DFT results

Compound, Symmetry, Method, Remark, Mixing enthalpy with respect to P4/mmm K2PdBr4 and P4/mmm Cs2PdBr4 [meV/atom]
CsKPdBr4, Pmmm, HSE06, doubtful: it includes the strain energy of another functional's geometry, 4.633